| Formula | Space group | Theory | Computed band gap [eV] |
|---|---|---|---|
| Mg2FeF6 | P42/mnm | r²SCAN+U | 3.62 |
| Mn1 Ni1 P1 | P-62m | DFT-r2SCAN | 0.00 |